First-principles data

Q: What does PBE0@PBE give for the (100) surface of Al4N3F3 (C2) (4.1 Å film)?
A: The VBM depth below vacuum is 5.66 eV.

Task: estimate the HSE03 result for orthorhombic RbO (Immm).
Answer: computed E_gap 3.16 eV

Q: What does PET-MAD-S 1.6 (machine-learned potential) give for the rhombohedral GaAlNP (11-20) surface (R3m) (8.6 Å film)?
A: The surface formation energy is 0.51 J/m^2.

Q: What does PW91 give for the (010) surface of Mo3Al (Immm) (6.6 Å film)?
A: The WF is 4.51 eV.

Q: What does DFT (PBEsol) give for the orthorhombic PtNiSi2 (1 0 0) surface (Pmn21) (5.2 Å film)?
A: The surface formation energy is 1.85 J/m^2.

Q: What does MACE-MPA-0+D3(BJ) (machine-learned potential) give for SnGe2S6 (C2)?
A: The Θ_D (elastic) is 235.2 K.

Q: What does DFT (PBE) give for neutral interstitial N in Th3P4-type Hf3N4 (28-atom cell, N-rich) (remark: doubtful: it includes the strain energy of another functional's geometry)?
A: The ΔE_f is 4.33 eV.

Task: estimate the DFT-LDA result for neutral S on the Mo site in a sheet of MoS2 (under +1.5% of biaxial strain in its plane, 36-atom cell, S-rich).
Answer: ΔE_f 2.63 eV

Task: estimate the DFT (PBEsol) result for neutral Si on the Ti site in orthorhombic ordered Hf0.5Ti0.5Si2 (Amm2) (30-atom cell).
Answer: DOS within ~0.4 eV of E_F 0.270 states/eV per atom

Q: What does DFT (PBEsol) give for monoclinic HgP4 (P21/c)?
A: The formation energy from the elements is 0.03 eV/atom.

Q: What does DFT (PBEsol) give for C-site Ga in rhombohedral MnFeC2O6 (R-3) (1 in 8) (remark: not the ground state)?
A: The total spin magnetic moment of the cell is 37 Bohr magnetons.

Q: What does r2SCAN+D3(BJ) give for W2SSeTe2 (P3m1)?
A: The a is 3.379 Å and the unit-cell edge length c is 13.46 Å.